Formula; Symmetry; Case; Theory; Electronic density of states near the Fermi level (within about 0.4 eV) [states/eV per atom]
ordered GeS0.75Se0.75Te0.5; P3m1; at the lattice parameters of Sn4S3Se3Te2; HSE06; 0.379